Calculated properties

Formula  Case  Method  Shortest C-Nb distance from the solute [Å]  Bader charge of the C solute [e]  Voronoi volume of the C solute [Å³]
C at the Σ5 (210)[001] symmetric tilt grain boundary in bcc Nb  most stable site, one solute atom per 0.98 nm²  r2SCAN  2.25  -1.80  10.8